## (101)-oriented alpha-cristobalite SiO2 with 4.9 Q3 Si-OH surface sites per nm², band of the Si-O stretch of OH bonded to Si (mixed with the bend of OH bonded to Si; motion of the slab's own bonds; 5 modes per cell) at the reacting site after the step Ta-O-H* + HfCl4 → Ta-O-HfCl3* + HCl (earlier: TaCl5 binds at O-H and loses Cl as HCl, then H2O replaces the grafted group's Cl with OH, releasing HCl (four times)), 1.6 nm² cell
rev-vdW-DF2 results
remark: the product may have lower forms
mean bond distance of the stretching bonds: 1.634 angstrom